Relaxed structures from a DFT study of interstitial H at the Te core of the 30° Shockley partial in CdTe (F-43m)

They can include metastable forms and reference structures, such as a clean host or a free molecule. Learned potentials proposed many of the starting structures, and made any amorphous part.

The defect in the dipole's cell (Cd288HTe288, charge +2, net moment 1 μB), relaxed in r2SCAN:
577
Lattice="24.8616 -22.7179 1.0841 23.4425 22.7179 -1.3517 0 0 18.5481" pbc="T T T"
Cd 33.173 11.852 -0.655
Cd 17.094 11.775 -0.557
Te 17.129 14.632 -0.55
Te 27.88 7.085 -0.454
Cd 22.489 8.007 -0.453
Cd 30.537 8.052 -0.526
Te 22.476 10.848 -0.489
Te 30.513 10.88 -0.544
Cd 25.153 11.8 -0.486
Te 25.173 14.64 -0.456
Cd 19.823 15.561 -0.467
Cd 27.847 15.605 -0.495
Cd 27.952 4.255 -0.362
Te 19.891 18.411 -0.381
Te 27.901 18.443 -0.403
Cd 22.585 19.375 -0.355
Cd 25.521 0.468 -0.151
Te 30.861 -0.505 -0.142
Cd 17.459 0.442 -0.081
Cd 33.475 0.514 -0.14
Te 20.364 -4.265 0.123
Cd 23.026 -3.318 0.055
Cd 31.097 -3.343 0.099
Te 36.625 -4.197 0.199
Cd 36.602 -7.079 0.315
Te 17.776 -8.057 0.358
Cd 15.056 -3.296 0.385
Cd 12.412 -7.135 0.616
Cd 39.336 -3.379 0.61
Te 9.731 -8.044 0.748
Te 12.421 -4.319 0.724
Cd 7.129 -3.296 0.872
Te 39.599 -0.503 0.92
Te 47.619 -0.499 0.884
Cd 44.965 0.464 0.932
Te 7.245 -0.456 1.042
Cd 12.729 0.482 1.012
Cd 4.597 0.506 1.112
Te 4.863 3.336 1.324
Cd 7.561 4.284 1.339
Cd 39.955 4.368 1.331
Te 7.646 7.125 1.436
Te 39.93 7.171 1.415
Te 13.021 3.287 1.477
Cd 10.346 8.033 1.532
Cd 37.233 0.755 1.57
Te 37.251 3.51 1.641
Cd 34.532 8.115 1.634
Cd 13.069 11.81 1.628
Cd 15.75 4.148 1.716
Te 15.743 7.015 1.714
Te 34.528 10.928 1.653
Te 31.893 7.11 1.79
Cd 18.426 7.973 1.807
Te 18.438 10.828 1.767
Te 26.5 10.863 1.832
Cd 21.122 11.774 1.828
Cd 29.169 11.824 1.778
Te 29.181 14.659 1.816
Te 21.259 3.293 1.919
Cd 31.929 4.289 1.87
Te 23.851 7.076 1.871
Cd 26.522 8.027 1.861
Te 21.159 14.622 1.851
Cd 23.841 15.58 1.867
Cd 26.593 19.4 1.928
Te 29.3 3.291 1.965
Cd 23.93 4.24 1.961
Te 23.912 18.423 1.955
Te 18.889 -0.519 2.201
Te 26.861 -0.492 2.183
Te 34.862 -0.499 2.191
Cd 21.532 0.471 2.157
Cd 29.512 0.466 2.167
Te 24.381 -4.26 2.38
Te 32.492 -4.257 2.433
Cd 27.053 -3.325 2.366
Te 21.723 -19.425 2.523
Cd 24.405 -18.447 2.451
Te 24.476 -15.612 2.534
Cd 27.159 -14.657 2.504
Te 27.179 -11.816 2.524
Cd 29.862 -10.878 2.535
Te 21.786 -8.036 2.55
Te 29.851 -8.031 2.488
Cd 24.46 -7.097 2.484
Cd 32.537 -7.117 2.542
Cd 35.184 -3.366 2.48
Cd 19.043 -3.347 2.458
Cd 19.177 -14.631 2.631
Te 35.24 -11.83 2.608
Cd 21.827 -10.868 2.574
Te 37.949 -8.039 2.649
Te 19.15 -11.811 2.679
Cd 16.434 -7.157 2.689
Te 16.399 -4.332 2.658
Cd 40.648 -7.148 2.85
Cd 13.773 -10.89 2.856
Te 13.759 -8.072 2.917
Te 40.705 -4.284 2.928
Cd 43.42 -3.366 3.023
Cd 11.127 -3.331 3.047
Cd 8.407 -7.092 3.075
Te 8.446 -4.26 3.176
H 14.764 -0.694 3.181
Te 11.249 -0.486 3.223
Te 43.605 -0.518 3.235
Cd 40.992 0.511 3.245
Cd 8.609 0.522 3.332
Te 3.324 -0.477 3.449
Cd 0.66 0.475 3.48
Te 41.189 3.314 3.634
Te 8.927 3.336 3.653
Cd 38.588 8.1 3.748
Cd 11.652 4.233 3.783
Te 11.691 7.079 3.859
Te 35.899 7.206 3.943
Cd 35.854 4.41 3.973
Cd 14.394 7.978 4.018
Te 14.407 10.841 3.959
Cd 33.17 11.841 3.981
Te 17.188 3.26 4.094
Te 19.804 7.064 4.138
Cd 30.532 8.048 4.111
Te 22.475 10.846 4.149
Te 30.509 10.876 4.092
Cd 17.095 11.772 4.081
Te 17.129 14.629 4.086
Cd 27.854 15.606 4.143
Te 33.28 3.319 4.196
Cd 19.872 4.226 4.213
Te 27.874 7.081 4.181
Cd 22.488 8.004 4.184
Cd 25.153 11.8 4.152
Te 25.179 14.641 4.181
Cd 19.822 15.558 4.169
Te 27.92 18.446 4.235
Te 25.289 3.292 4.293
Cd 27.946 4.25 4.274
Te 19.89 18.408 4.255
Cd 22.585 19.37 4.279
Te 22.851 -0.487 4.503
Te 30.866 -0.505 4.5
Cd 17.689 0.503 4.522
Cd 25.51 0.465 4.491
Cd 33.48 0.514 4.5
Cd 28.411 -18.442 4.741
Te 28.42 -4.261 4.695
Cd 23.04 -3.318 4.698
Cd 31.099 -3.343 4.737
Te 25.724 -19.408 4.763
Cd 20.433 -18.443 4.849
Te 28.493 -15.602 4.82
Cd 31.183 -14.66 4.849
Cd 25.834 -10.876 4.841
Te 25.809 -8.037 4.805
Cd 28.487 -7.104 4.8
Te 20.379 -4.277 4.783
Te 36.622 -4.202 4.835
Te 15.072 -0.69 4.825
Te 20.474 -15.615 4.942
Cd 23.153 -14.655 4.857
Te 23.155 -11.821 4.89
Te 31.213 -11.812 4.857
Cd 33.908 -10.897 4.932
Te 33.915 -8.033 4.869
Cd 20.443 -7.111 4.877
Cd 17.807 -10.888 5.009
Te 17.776 -8.064 5.014
Cd 36.599 -7.085 4.951
Cd 15.105 -3.57 5.047
Te 15.123 -11.803 5.167
Cd 39.333 -3.382 5.246
Cd 12.409 -7.168 5.251
Te 12.411 -4.344 5.343
Te 9.724 -8.054 5.386
Cd 7.152 -3.302 5.515
Te 47.607 -0.504 5.51
Te 39.597 -0.505 5.556
Cd 12.497 0.464 5.583
Cd 44.956 0.464 5.563
Te 7.386 -0.464 5.705
Cd 4.704 0.488 5.761
Te 4.902 3.323 5.966
Cd 7.605 4.26 5.991
Cd 39.954 4.369 5.969
Te 13.033 3.228 6.089
Te 7.665 7.103 6.081
Te 39.929 7.171 6.055
Cd 37.234 0.756 6.208
Cd 10.377 7.981 6.211
Te 37.251 3.511 6.279
Te 15.736 6.994 6.348
Cd 34.531 8.113 6.271
Te 34.526 10.927 6.291
Cd 13.064 11.805 6.266
Cd 15.761 4.125 6.382
Te 31.89 7.109 6.427
Cd 18.416 7.963 6.449
Te 18.435 10.818 6.404
Cd 29.167 11.821 6.417
Cd 31.927 4.288 6.507
Te 23.848 7.072 6.508
Cd 26.52 8.023 6.498
Te 26.498 10.859 6.469
Cd 21.119 11.767 6.466
Te 21.157 14.616 6.487
Te 29.18 14.655 6.455
Cd 23.839 15.575 6.504
Te 21.245 3.29 6.558
Te 29.297 3.29 6.6
Cd 23.921 4.236 6.598
Te 23.911 18.418 6.59
Cd 26.592 19.393 6.561
Te 26.858 -0.492 6.822
Te 34.865 -0.5 6.83
Cd 21.527 0.473 6.82
Cd 29.51 0.466 6.804
Te 18.868 -0.506 6.892
Te 24.387 -4.262 7.023
Cd 27.057 -3.325 7.007
Cd 24.405 -18.448 7.085
Cd 27.153 -14.656 7.136
Te 29.851 -8.03 7.123
Cd 24.462 -7.099 7.123
Te 32.493 -4.257 7.069
Cd 35.186 -3.368 7.118
Cd 19.034 -3.345 7.095
Te 21.723 -19.426 7.158
Te 24.472 -15.613 7.169
Te 27.176 -11.815 7.159
Cd 21.826 -10.87 7.215
Cd 29.859 -10.877 7.167
Te 21.788 -8.039 7.196
Cd 32.536 -7.115 7.174
Cd 19.176 -14.633 7.27
Te 35.247 -11.87 7.256
Te 19.15 -11.814 7.322
Te 37.946 -8.045 7.285
Cd 16.439 -7.176 7.356
Te 16.41 -4.354 7.391
Cd 13.768 -10.882 7.498
Cd 40.645 -7.151 7.485
Te 13.753 -8.063 7.568
Te 40.703 -4.286 7.563
Cd 8.409 -7.102 7.721
Cd 43.418 -3.368 7.657
Cd 11.135 -3.336 7.68
Te 8.456 -4.271 7.818
Te 43.603 -0.52 7.87
Cd 40.989 0.51 7.881
Te 3.313 -0.482 8.04
Te 11.417 -0.542 7.952
Cd 0.651 0.478 8.094
Cd 8.711 0.498 8.058
Te 8.977 3.311 8.312
Te 41.188 3.313 8.271
Cd 38.586 8.103 8.386
Cd 11.744 4.071 8.487
Te 11.721 6.964 8.519
Cd 35.853 4.411 8.611
Te 35.898 7.207 8.581
Te 14.404 10.831 8.593
Cd 33.168 11.838 8.621
Cd 14.387 7.967 8.656
Cd 30.532 8.046 8.748
Te 30.507 10.873 8.731
Cd 17.091 11.768 8.715
Te 17.126 14.626 8.721
Te 17.155 3.263 8.759
Te 33.279 3.319 8.832
Te 19.799 7.048 8.774
Te 27.873 7.08 8.818
Cd 22.481 7.995 8.821
Te 22.473 10.838 8.785
Cd 25.15 11.793 8.789
Te 25.174 14.634 8.818
Cd 19.819 15.558 8.804
Cd 27.848 15.599 8.781
Te 25.286 3.292 8.927
Cd 19.852 4.203 8.86
Cd 27.944 4.25 8.91
Te 19.889 18.408 8.889
Te 27.908 18.437 8.87
Cd 22.583 19.372 8.912
Te 14.692 -0.609 9.007
Te 22.854 -0.491 9.145
Te 30.866 -0.505 9.137
Cd 17.383 0.452 9.122
Cd 25.512 0.467 9.131
Cd 33.48 0.515 9.137
Te 28.423 -4.262 9.334
Cd 23.038 -3.323 9.338
Te 25.727 -19.408 9.395
Cd 28.416 -18.444 9.366
Te 28.489 -15.603 9.448
Te 25.811 -8.037 9.443
Cd 28.489 -7.105 9.437
Te 20.375 -4.267 9.425
Cd 31.101 -3.342 9.374
Cd 20.432 -18.445 9.485
Cd 23.152 -14.657 9.494
Cd 31.175 -14.656 9.47
Te 23.157 -11.823 9.528
Te 31.212 -11.809 9.487
Cd 25.835 -10.876 9.478
Te 33.914 -8.027 9.501
Cd 20.443 -7.099 9.517
Te 36.623 -4.203 9.472
Te 20.474 -15.617 9.579
Cd 33.905 -10.888 9.554
Cd 36.601 -7.086 9.588
Cd 17.809 -10.895 9.656
Te 17.785 -8.074 9.672
Cd 14.976 -3.337 9.668
Te 15.122 -11.8 9.806
Cd 12.402 -7.146 9.906
Cd 39.334 -3.382 9.883
Te 9.723 -8.059 10.03
Te 12.353 -4.33 10.027
Te 47.609 -0.502 10.134
Cd 7.141 -3.317 10.155
Te 39.598 -0.506 10.194
Cd 44.957 0.463 10.196
Te 7.294 -0.474 10.298
Cd 4.635 0.503 10.361
Te 4.893 3.331 10.596
Cd 7.596 4.275 10.618
Cd 39.954 4.368 10.605
Te 7.659 7.117 10.699
Te 39.929 7.171 10.69
Cd 37.235 0.756 10.845
Cd 10.37 8.002 10.795
Te 13.123 3.189 10.867
Te 37.251 3.51 10.916
Cd 34.532 8.117 10.91
Te 34.529 10.931 10.931
Cd 13.069 11.804 10.901
Te 15.761 7.056 10.995
Te 18.444 10.841 11.041
Cd 15.773 4.208 11.064
Cd 31.928 4.289 11.143
Te 23.846 7.068 11.145
Te 31.892 7.111 11.064
Cd 18.448 7.99 11.088
Cd 26.517 8.02 11.136
Te 26.496 10.856 11.107
Cd 21.128 11.78 11.101
Cd 29.165 11.818 11.056
Te 21.158 14.627 11.123
Te 29.175 14.651 11.094
Cd 23.84 15.581 11.139
Te 21.241 3.291 11.197
Te 29.298 3.292 11.236
Cd 23.918 4.23 11.235
Te 23.906 18.423 11.225
Cd 26.586 19.4 11.196
Te 18.766 -0.489 11.448
Cd 13.588 0.367 11.377
Cd 21.44 0.462 11.411
Cd 29.512 0.468 11.441
Te 26.861 -0.493 11.456
Te 34.865 -0.5 11.467
Cd 27.057 -3.326 11.644
Cd 24.404 -18.448 11.717
Te 24.387 -4.262 11.662
Te 32.495 -4.256 11.706
Cd 18.997 -3.315 11.719
Te 21.723 -19.427 11.793
Te 24.474 -15.613 11.805
Cd 27.155 -14.656 11.768
Te 27.178 -11.816 11.794
Cd 29.86 -10.877 11.801
Te 21.792 -8.036 11.831
Te 29.852 -8.03 11.76
Cd 24.465 -7.097 11.761
Cd 32.537 -7.114 11.809
Cd 35.187 -3.366 11.755
Cd 19.178 -14.638 11.909
Te 35.246 -11.855 11.874
Cd 21.829 -10.867 11.852
Te 37.948 -8.044 11.921
Te 16.356 -4.29 11.941
Te 19.156 -11.82 11.963
Cd 16.417 -7.113 11.972
Cd 13.771 -10.874 12.137
Cd 40.647 -7.15 12.122
Te 13.753 -8.056 12.209
Te 40.704 -4.285 12.2
Cd 43.42 -3.367 12.293
Cd 8.401 -7.102 12.36
Cd 11.088 -3.279 12.375
Te 8.429 -4.274 12.466
Te 43.606 -0.519 12.505
Cd 40.992 0.509 12.517
Te 11.174 -0.472 12.636
Cd 8.569 0.566 12.619
Te 3.296 -0.475 12.669
Cd 0.637 0.477 12.728
Te 41.189 3.313 12.907
Te 8.945 3.366 12.943
Cd 38.59 8.103 13.022
Cd 11.702 4.221 13.098
Te 11.7 7.074 13.138
Cd 35.854 4.412 13.248
Te 35.9 7.208 13.218
Te 14.408 10.85 13.236
Cd 14.396 7.988 13.307
Cd 33.176 11.856 13.258
Te 17.214 3.293 13.398
Te 19.816 7.08 13.419
Cd 30.535 8.052 13.385
Te 22.479 10.853 13.423
Te 30.515 10.88 13.367
Cd 17.097 11.777 13.356
Cd 25.156 11.803 13.427
Te 17.129 14.634 13.36
Cd 19.822 15.562 13.443
Cd 27.846 15.607 13.418
Te 33.28 3.321 13.469
Cd 19.888 4.243 13.511
Cd 27.946 4.251 13.547
Te 27.877 7.082 13.454
Cd 22.498 8.013 13.462
Te 25.173 14.642 13.456
Te 19.888 18.411 13.528
Te 27.895 18.444 13.509
Te 25.288 3.293 13.563
Cd 22.582 19.374 13.55
Te 22.822 -0.483 13.738
Cd 25.485 0.464 13.749
Te 14.931 -0.504 13.794
Te 30.868 -0.504 13.773
Cd 17.554 0.496 13.837
Cd 33.481 0.516 13.775
Te 25.718 -19.407 14.029
Cd 28.404 -18.437 13.997
Te 20.354 -4.256 14.037
Te 28.423 -4.261 13.972
Cd 23.018 -3.311 13.964
Cd 31.101 -3.342 14.011
Cd 20.433 -18.446 14.121
Te 28.49 -15.598 14.082
Cd 23.155 -14.656 14.13
Cd 31.178 -14.652 14.1
Te 31.213 -11.805 14.121
Cd 25.838 -10.876 14.115
Te 25.814 -8.037 14.081
Te 33.916 -8.025 14.135
Cd 20.436 -7.088 14.143
Cd 28.49 -7.104 14.074
Te 36.625 -4.2 14.109
Te 20.477 -15.619 14.218
Te 23.16 -11.822 14.165
Cd 33.906 -10.886 14.182
Cd 36.602 -7.083 14.223
Cd 17.806 -10.875 14.281
Te 17.774 -8.053 14.276
Cd 15.033 -3.294 14.274
Te 15.125 -11.8 14.44
Cd 12.414 -7.106 14.542
Cd 39.337 -3.38 14.52
Te 9.737 -8.04 14.667
Te 12.402 -4.286 14.656
Cd 7.122 -3.289 14.789
Te 39.603 -0.504 14.833
Te 47.608 -0.5 14.776
Cd 44.955 0.463 14.835
Te 7.243 -0.449 14.919
Cd 4.596 0.508 15.008
Cd 12.561 0.395 15.081
Te 4.867 3.338 15.233
Cd 7.565 4.292 15.249
Cd 39.956 4.367 15.242
Te 7.647 7.134 15.343
Te 39.932 7.17 15.326
Te 13.019 3.231 15.427
Cd 10.349 8.035 15.442
Cd 37.238 0.755 15.483
Cd 34.532 8.119 15.545
Cd 13.068 11.817 15.542
Te 37.253 3.511 15.553
Te 15.737 6.998 15.631
Te 34.53 10.932 15.566
Cd 15.742 4.119 15.674
Te 31.893 7.112 15.7
Cd 18.415 7.968 15.725
Te 18.436 10.824 15.68
Te 26.502 10.863 15.743
Cd 21.119 11.771 15.739
Cd 29.171 11.824 15.69
Te 29.177 14.657 15.728
Te 21.27 3.298 15.837
Cd 31.927 4.29 15.78
Te 23.858 7.08 15.785
Cd 26.529 8.029 15.773
Te 21.155 14.62 15.761
Cd 23.836 15.578 15.778
Cd 26.578 19.4 15.837
Te 29.298 3.292 15.873
Cd 23.938 4.244 15.875
Te 23.9 18.422 15.865
Te 18.874 -0.479 16.149
Te 26.849 -0.49 16.078
Te 34.867 -0.498 16.104
Cd 21.518 0.47 16.068
Cd 29.503 0.466 16.072
Te 24.376 -4.257 16.286
Te 32.495 -4.255 16.343
Cd 27.047 -3.323 16.276
Te 21.721 -19.427 16.432
Cd 24.401 -18.447 16.354
Te 24.476 -15.612 16.442
Cd 27.157 -14.655 16.405
Te 27.18 -11.814 16.433
Cd 29.863 -10.876 16.438
Te 29.854 -8.029 16.398
Cd 24.459 -7.094 16.394
Cd 32.538 -7.113 16.445
Cd 35.187 -3.366 16.391
Cd 19.001 -3.311 16.35
Cd 19.179 -14.63 16.543
Te 35.241 -11.827 16.516
Cd 21.828 -10.864 16.485
Te 21.786 -8.032 16.458
Te 19.153 -11.811 16.59
Te 37.949 -8.033 16.56
Cd 16.431 -7.106 16.594
Te 16.369 -4.293 16.57
Cd 13.771 -10.872 16.768
Te 13.764 -8.055 16.834
Cd 40.65 -7.145 16.76
Te 40.707 -4.281 16.839
Cd 43.423 -3.364 16.934
Cd 8.4 -7.089 16.99
Cd 11.106 -3.299 16.998
Te 8.432 -4.262 17.09
Te 43.612 -0.517 17.149
Cd 40.997 0.51 17.158
Te 3.286 -0.475 17.328
Te 11.131 -0.484 17.306
Cd 8.524 0.532 17.253
Cd 0.629 0.479 17.375
Te 41.191 3.314 17.545
Te 8.903 3.346 17.57
Cd 11.638 4.223 17.694
Cd 38.589 8.101 17.656
Te 11.686 7.077 17.768
Cd 35.853 4.41 17.884
Te 35.9 7.207 17.853
Cd 14.389 7.979 17.928
Te 14.407 10.843 17.869
Te 17.202 3.256 18.018
Te 19.809 7.066 18.049
Te 33.279 3.32 18.105
Cd 19.872 4.224 18.13
Te 25.298 3.295 18.205
Te 14.92 -0.617 18.263
Te 22.867 -0.486 18.398
Cd 28.395 -18.433 18.639
Te 28.418 -4.261 18.604
Te 25.711 -19.406 18.669
Te 28.486 -15.594 18.725
Cd 31.172 -14.647 18.747
Te 25.809 -8.035 18.715
Cd 28.488 -7.105 18.711
Cd 20.435 -18.443 18.76
Cd 23.157 -14.655 18.768
Te 23.159 -11.82 18.8
Te 31.211 -11.801 18.764
Cd 25.838 -10.875 18.753
Cd 33.901 -10.875 18.829
Te 33.914 -8.016 18.776
Cd 20.44 -7.095 18.78
Te 20.477 -15.615 18.853
Cd 17.807 -10.88 18.915
Te 15.125 -11.803 19.071
